Computed values

r²SCAN predicts that Ca2Al2Ge3 (space group C2/m) (remark: metallic, and in good metals electrons carry most of the heat) has a bulk over shear modulus of 1.63, a longitudinal sound speed of 5.26 km/s, a transverse sound speed of 3.06 km/s, a mean sound speed of 3.39 km/s, a Debye temperature of 357 K and a minimum lattice thermal conductivity of 0.79 W/(m K).